First-principles data

Cl diffusion along the Cu(111)/O-terminated α-quartz SiO<sub>2</sub>(0001) coincidence interface, periodic interface cell with 4:1 surface cells, 0° between the lattices, SiO<sub>2</sub> strain 2.8% × 2.8%
functional: PBEsol
remark: the same calculation in r2SCAN missed its lab check; an idealized interface; may depend on the cell's width
change in diffusion activation energy from bulk to boundary (direction of lowest activation energy): 0.07 eV
effective boundary activation energy with segregation, Q<sub>gb</sub> + E<sub>seg</sub>, minus the bulk activation energy (lowest-Q direction): -1.99 eV

chlorine impurity diffusion along the Σ7 [-111](321) STGB of FCC copper
functional: RPBE
remark: the same calculation in r2SCAN missed its lab check; may depend on the cell's width
change in diffusion activation energy from bulk to boundary (direction of lowest activation energy): -0.38 eV
effective boundary activation energy with segregation, Q<sub>gb</sub> + E<sub>seg</sub>, minus the bulk activation energy (lowest-Q direction): -1.29 eV